Computed values

Q: What does HSE06 on r2SCAN geometries give for interstitially incorporated Sc in amorphous Si<sub>2</sub>N<sub>2</sub>O (+3 charge state, Fermi level at the middle of the gap, averaged over supercells using the most stable site in each) (remark: not checked against measurements; a learned potential made the glass; the guest binds to a flaw of the glass in some cells)?
A: The incorporation energy relative to an isolated Sc atom is -3.39 eV.

Task: estimate the PBEsol on r2SCAN geometries result for a Mg substitutional on Ti in TiB<sub>2</sub> in #191 (remark: not checked against measurements; may not be converged with the cell's size).
Answer: dissolution energy of Mg with elemental bulk Mg and Ti as reference states 3.36 eV

Q: What does PBEsol on r2SCAN geometries give for interstitial Os in Nb4N3 in I4/mmm (remark: not checked against measurements)?
A: The dissolution energy of Os, referenced to bulk Os is 6.36 eV.

Q: What does PBE0-D3(BJ) on r2SCAN+rVV10 geometries give for one Ne atom in non-crystalline Ta<sub>2</sub>O<sub>5</sub> (most stable site in a single supercell, center 3.07 Å from the nearest unperturbed host atom, shortest guest–host distance d(Ne–O) = 3.07 Å) (remark: not checked against measurements; a learned potential made the glass)?
A: The dissolution energy (referenced to the free gas, negative if favorable) is -0.13 eV.